Calculated properties

Crystal & Symmetry & Method & Electron band mass [m_e] \\
\hline
ordered In$_{0.8}$Al$_{0.2}$As & I$\bar{4}$, no. 82 & AK13 & 0.08 \\